Computed values

Compound & Method & Remark & ΔH$_{rxn}$(298 K) [eV] \\
\hline
reaction RhCp(CO)2(g) + 25/2 O3(g) → Rh(s) + 5 CO2(g) + 2 CO(g) + 25/2 O2(g) + 5/2 H2O(g) & CCSD(T) with measured sublimation enthalpies & - & -46.70 \\
solid molybdenum formation via MoCl$_5$(g) + 5/2 CH$_3$OH(g) → Mo(s) + 5/2 HCHO(g) + 5 HCl(g) & ωB97M(2) with measured sublimation enthalpies & the same calculation in ωB97M-V missed its lab check & 1.80 \\
gas–solid reaction WOF$_4$(g) + CH$_3$OH(g) -> W(s) + CO$_2$(g) + 4 HF(g) & ωB97M-V with measured sublimation enthalpies & this method missed its lab check & 1.83 \\